Simulation summary

LaYRuCu, film with its surfaces parallel to the (110) planes, thickness of about 7 Å, with substitution of the outermost Cu by Au / r²SCAN / DOS within ~0.2 eV of EF 0.615 states/eV per atom
WReS2Se2 (space group Cm) / r²SCAN+rVV10 / DOS within ~0.2 eV of EF 0.430 states/eV per atom
Ba2AuCu (space group #38), (010) slab, d_slab = 6.8 Å / HSE03 (remark: doubtful) / DOS within ~0.2 eV of EF 0.766 states/eV per atom
Hf3Pt2PdZnIn2, film with its surfaces parallel to the (010) planes, ~13 Å slab cut parallel to {10-10} of the hexagonal parent structure, with Cd occupying the outermost In sites / GGA-PBEsol / DOS within ~0.2 eV of EF 0.752 states/eV per atom
Ti2RuRh (space group #225), (110) slab, d_slab = 10.8 Å / GGA-PBEsol / DOS within ~0.2 eV of EF 0.697 states/eV per atom
Zr3NbN4 (space group #166), (11-20) slab, d_slab = 8.0 Å / HSE / DOS within ~0.2 eV of EF 0.405 states/eV per atom
Y3Co (space group #62), (001) slab, d_slab = 6.2 Å / GGA-PBEsol / DOS within ~0.2 eV of EF 1.303 states/eV per atom
Ir2AuSi2 (space group I4/mmm) / HSE / DOS within ~0.2 eV of EF 0.135 states/eV per atom
RuFeAl2 (space group #225), (110) slab, d_slab = 6.2 Å / r²SCAN / DOS within ~0.2 eV of EF 0.472 states/eV per atom / spin polarization around the Fermi energy -29.63 % / maximum site-projected spin moment 2.698 μB
LaNiRuGe2 (space group #119), (100) slab, d_slab = 6.1 Å / GGA-PBEsol / DOS within ~0.2 eV of EF 0.546 states/eV per atom
Co3Al4 (space group #160), (11-20) slab, d_slab = 4.1 Å / WC / DOS within ~0.2 eV of EF 1.025 states/eV per atom / spin polarization around the Fermi energy -45.18 % / maximum site-projected spin moment 1.678 μB
HfNb2Mo (space group #123), (110) slab, d_slab = 4.6 Å / r²SCAN / DOS within ~0.2 eV of EF 1.212 states/eV per atom
In2Sn5 (space group #71), (100) slab, d_slab = 8.5 Å / DFT-LDA (remark: doubtful) / DOS within ~0.2 eV of EF 0.383 states/eV per atom
La5Ag4Cu (space group P4/mmm), (110) surface, 5.2 Å film / r²SCAN / DOS within ~0.2 eV of EF 1.401 states/eV per atom
Sc4RhAu2Ag (space group #166), (11-20) slab, d_slab = 9.4 Å / r²SCAN / DOS within ~0.2 eV of EF 0.846 states/eV per atom
Ca5Mg4Y (space group #123) / DFT-LDA / DOS within ~0.2 eV of EF 1.184 states/eV per atom